First-principles data

compound & space group & case & functional & remark & result \\
\hline
S_Te in free-standing monolayer 2H-WTe$_{2}$ & - & - & rev-vdW-DF2 & - & lowest-energy charge state for a mid-gap Fermi level 0.00 e \\
amorphous In-Ga-Zn oxide (In:Ga:Zn = 2:3:1) & - & O atom (bonded to 2 Ga and 1 Zn; 3.90 Å from the defect) at an O vacancy with one H 2.0 Å away (charge -1; as H on metal; the missing O was bonded to 1 In and 2 Ga; the metals nearest to the vacant site are In at 1.5 Å, Ga at 2.0 Å, Ga at 2.6 Å, Zn at 3.3 Å and Ga at 3.4 Å) & HSE06 on r²SCAN geometries & such values missed their lab check; a learned potential made the glass; it may ionize in a larger cell; metals trap two of the electrons, and in HSE06 such forms are almost never as stable as charge +1 & C_Q(¹⁷O) 5.42 MHz \\
initially bare Mo(110), then modified (added Br: 7.2 per nm²) & - & recoil ejection of MoBr2 from the surface, kick along the outward normal to the group MoBr2 as a whole with ligands that it shared with its neighbours, which has 10 Mo-Mo and 4 Br-Mo bonds to the surface and whose Mo lies 2.08 Å below the highest atom, 0.84 nm² cell at 0 K, one trajectory after a recoil of 9.642 eV & r²SCAN molecular dynamics & - & outward normal displacement Δz of MoBr$_{2}$ at 244.53 fs 3.51 Å; outward normal displacement Δz of MoBr$_{2}$ at 328.53 fs 4.00 Å \\
a single Ru adatom at a close-packed step of Nb(110) & - & - & transition-state theory on PBEsol & the same calculation in r2SCAN+rVV10 missed its lab check on barriers; the adatom is metastable, as it's lower once it enters or rearranges the surface; the prefactor is assumed, and may be tenfold off & single-path rate of adatom descent at the step via atomic exchange at 25 °C 360000 s⁻¹; single-path rate of adatom descent at the step via atomic exchange at 100 °C 7.8e+06 s⁻¹; single-path rate of adatom descent at the step via atomic exchange at 250 °C 2.6e+08 s⁻¹; single-path rate of adatom descent at the step via atomic exchange at 400 °C 1.8e+09 s⁻¹ \\
diamond-cubic Ge & Fd-3m & In on Ge's site next to S on Ge's site, at the measured lattice, charge 0, spin 1/2, about C3v symmetry, nucleus: S with 3 Ge at 2.47 to 2.48 Å and 1 In at 2.65 Å, part of the defect, 2.47 Å from the atom with the most spin & DD-PBE0 on HSE06 geometries & the cell is far too small for this state; sensitive to the k-mesh; the isotropic part lacks core polarization & ³³S Fermi contact hyperfine coupling 201 MHz; dipolar part T of the ³³S hyperfine tensor (A∥ = A$_{iso}$ + 2T) 2.71 MHz \\
amorphous In-Ga-Zn oxide (In:Ga:Zn = 1:3:6) & - & O atom (bonded to 1 Ga and 2 Zn; 2.98 Å from the defect) at an O vacancy (charge 0; the missing O was bonded to 1 Ga and 3 Zn; nearest metals Zn at 1.4 Å, Ga at 1.6 Å, Zn at 2.4 Å, Zn at 2.6 Å and Zn at 3.3 Å) & HSE06 on r²SCAN geometries & such values missed their lab check; a learned potential made the glass; includes a lasting rearrangement of the glass & C_Q(¹⁷O) 4.91 MHz \\
unmodified RuAl (110) surface & - & ordered monolayer of the alkyne C6H10 (R-C≡CH → RCC* + ½ H2, R = butyl), coverage 5.32 molecules nm⁻², 2 per surface cell & rev-vdW-DF2 & this kind of calculation missed its lab check; r2SCAN+rVV10's magnetism here may be an artefact; such tilts were far too large & mean chain tilt from the substrate normal 12 deg \\
Si surface vacancy on R$\bar{3}$m CaSi$_{2}$(10$\bar{1}$1) with Ca/Si termination & - & unreconstructed surface, lowest-energy termination & DFT (PBEsol) & not checked against measurements; may depend on the cell's size; this ideal face wouldn't be stable in equilibrium & effective formation energy with chemical potentials set by the stoichiometric bulk crystal at 300 °C 0.39 eV \\
Ge dangling bond (backed by two Ge and one Si) with added F near the interface of SiO2 on relaxed Si0.25Ge0.75(001) & - & 0.5 Å from interface 2 on the Si$_{0.25}$Ge$_{0.75}$ side & HISS & one site in one model; shallow levels aren't counted; a lower structure may be missing & q (E$_{VBM}$ ≤ E$_{F}$ ≤ E$_{CBM}$, Si$_{0.25}$Ge$_{0.75}$) 0.00 e \\
near-interface oxygen vacancy in a-HfO$_{2}$/a-Al$_{2}$O$_{3}$ & - & within a-Al$_{2}$O$_{3}$, 1.9 Å beyond interface 1, first shell of 3 Al & TASK & one site in one model; a metastable level in HSE06; not converged with the cell's size; a lower structure may be missing; the same calculation in HSE06 missed its lab check & +2/+1 trap level above the valence band edge of amorphous HfO$_{2}$ 3.85 eV \\
monoclinic HfO$_{2}$ & - & fluorine at the oxygen position neighboring sulfur at the oxygen position, charge 0, spin 1/2, on the O site with 3 Hf at a mean 2.08 Å and the O site with 3 Hf at a mean 2.08 Å, about C1 symmetry, nucleus: Hf with 7 O at 2.05 to 2.26 Å, 3.17 Å from the atom with the most spin & r²SCAN on HSE06 geometries & this charge is never the stable one & net unpaired spin inside the atomic Voronoi polyhedron 0.139 electrons \\
zinc blende SiC & - & boron at the silicon position neighboring a carbon antisite on the silicon site, 3C polytype, charge 0, spin 1/2, about Cs symmetry, nucleus: Si with 4 C at 1.87 to 1.91 Å, 1.91 Å from the atom with the most spin, mean of 2 alike & HSE06 hybrid DFT & the isotropic part lacks core polarization & weakest principal silicon-29 hyperfine coupling 29.5 MHz; intermediate-magnitude principal value of the ²⁹Si hyperfine tensor 29.7 MHz; ²⁹Si A-tensor eigenvalue of greatest magnitude 32.2 MHz \\
Ru2Al3 & I4/mmm & Br trapped at a vacancy of Ru, Br next to 4 Ru and 5 Al, one Al atom moved from its own site to a site of Ru, including the vacancy's formation, Br taken from Br2 gas, removed Ru referred to the pure element & r²SCAN+rVV10 on rescaled r²SCAN geometries & not checked against measurements & heat of solution without zero-point correction 4.21 eV; impurity solution energy after r2SCAN zero-point correction 4.24 eV \\
zinc blende CdTe & - & tellurium monovacancy neighboring hydrogen at an interstitial site, charge -1, C2v symmetry, local vibrational mode: the highest of 3, an asymmetric Cd-H-Cd stretch & RPBE at r²SCAN's lattice & the cell may be too small; rough, as the stretch pulls hard on its neighbours & harmonic vibrational frequency (64-site supercell, single k-point) 1252 1/cm \\
zinc blende ZnSe & F$\bar{4}$3m & gold at the zinc position, total magnetic moment 1 μB for q = 0 and 0 μB for q = -1 & r2SCAN meta-GGA & such barriers missed their lab check, and real ones can be far lower & classical e⁻ capture barrier (CCD curve crossing, q$_{initial}$ = 0) 1.69 eV; non-radiative electron-capture barrier by Marcus theory, starting from charge state 0 2.17 eV; Marcus-theory energy barrier to hole capture, initial charge -1 0.18 eV \\
amorphous indium-zinc oxide (2:1 In:Zn) & - & O atom (bonded to 1 In and 3 Zn at 1.90 to 2.18 Å), no defects, quench #4 & r2SCAN meta-GGA & such values missed their lab check; a learned potential made the glass & C_Q(¹⁷O) 1.79 MHz; asymmetry parameter of the nuclear quadrupole interaction 0.51 \\
zinc blende GaAs & F$\bar{4}$3m & arsenic antisite on the gallium site neighboring copper at the gallium position, charge 0, atom: Cu with 4 As at 2.32 to 2.36 Å, part of the defect & r²SCAN ΔSCF & such values missed their lab check, which had only other elements; one k-point can split like atoms by about 0.3 eV & ΔE$_{B}$(Cu 2p) relative to Cu_Ga (q = -2) 0.71 eV; initial-state contribution to the Cu 2p core-level shift relative to substitutional Cu on the Ga site in charge state -2 0.87 eV; final-state screening term in ΔE$_{B}$(Cu 2p) relative to Cu_Ga(q = -2) -0.16 eV \\
a-In$_{2}$O$_{3}$ & - & O atom (bonded to 3 In; to 4 In without the defect; 3.61 Å from the defect) at an O vacancy holding one H (charge +1; as H on metal; the missing O was bonded to 3 In; nearest metals In at 2.1 Å, In at 2.2 Å, In at 2.3 Å, In at 3.1 Å and In at 3.2 Å) & HSE06 on r²SCAN geometries & such values missed their lab check; a learned potential made the glass & C_Q(¹⁷O) -3.43 MHz \\
tetragonal IrO$_{2}$ & P4$_{2}$/mnm & helium at an interstitial site, He(g) → He at the minimum-energy site, neighbors: 6 O, 2 Ir & PBEsol on rescaled r²SCAN geometries & not checked against measurements & heat of solution without zero-point correction 2.01 eV; impurity solution energy after r2SCAN zero-point correction 2.12 eV \\
monoclinic ZrO2 & P21/c & Y on Zr's site, charge 0, spin 1/2, about C1 symmetry, nucleus: O with 2 Zr at 2.00 to 2.12 Å and 1 Y at 2.17 Å, 2.89 Å from the atom with the most spin & PBEsol on HSE06 geometries & a lower, rearranged state exists & isotropic part of the ¹⁷O hyperfine tensor -4.39 MHz; A$_{dip}$(¹⁷O) (A∥ = A$_{iso}$ + 2A_dip) -8.97 MHz; ¹⁷O quadrupole coupling constant -1.13 MHz; net unpaired spin inside the atomic Voronoi polyhedron 0.058 electrons \\
(101) face of low cristobalite (SiO$_{2}$) bearing 4.9 Cl atoms per nm² & - & etch step (*O)3SiCl + HF(g) + HF(g) → (*O)2SiClF + *OH + HF(g) (HF breaking the Si-O back bond, with a second HF as the proton's relay), supercell cross-section 1.63 nm² & transition-state theory on HSE06-D3(BJ)//r²SCAN+rVV10 & r2SCAN+rVV10 missed its lab check on barriers; the products lie above the transition state & log10 of the elementary-step rate constant in s⁻¹ from the adsorbed state at T = 25 °C -6.0; log10 of the elementary-step rate constant in s⁻¹ from the adsorbed state at T = 250 °C 1.5; log10 of the elementary-step rate constant in s⁻¹ from the adsorbed state at T = 600 °C 5.5 \\
elementary step COOH* → CO$_{2}$* + H* on the Al/Cu-terminated η2-CuAl(001) surface, with cell axes ordered b < c < a & - & - & r²SCAN+rVV10//rev-vdW-DF2 & not checked against measurements & ΔE$_{rxn}$ (species adsorbed separately) -0.45 eV \\
clean Si(001)-(2×1) apart from the reaction site & - & reaction SiH2Cl* → SiH2* + Cl* (decomposition of an adsorbed fragment; the group's Cl moves to a surface Si atom that is three or more bonds from its site, and its Si atom bonds to a surface Si atom that is two bonds from its site) at the two atoms of one dimer (Si-SiH2Cl and Ge-Cl), periodic surface cell, 2.36 nm² & transition-state theory on r²SCAN+rVV10 & this method missed its lab check on barriers; a state with two lone dangling bonds may have a lower, spin-polarized form; the reference surface relaxed to a lower form & log10 k (k in s⁻¹) at 400 °C 7.6 \\
cubic Al$_{3}$GaP$_{4}$ & P$\bar{4}$3m & iridium at the aluminum position, alloy with an ordered atomic arrangement & HSE06 hybrid DFT & spin-orbit coupling matters here, and is left out; less sure for a partly filled d or f shell; a charge may not be stable & (-/2-) CTL above the VBM 2.26 eV; (-/2-) CTL below the CBM 0.05 eV \\